RPBE on rescaled r²SCAN geometries gives (111) cleavage with Al replacing Si atoms at the fracture plane in CoSi2 (Fm-3m, No. 225) (fluorite-type structure, 2.05 Al per nm² or 1 per 4 primitive cells of the plane, neutral cell, cut between atomic planes 1.53 Å apart, with Si outermost on both sides) (remark: not checked against measurements) a change in the relaxed work of separation per Al atom (its segregation energy from the crystal to the new surface, negative if it embrittles) of 0.19 eV, a relative change in the relaxed work of separation (from the pure crystal's) of 2.3 % and a relaxed work of separation (both faces together) of 2.69 J/m².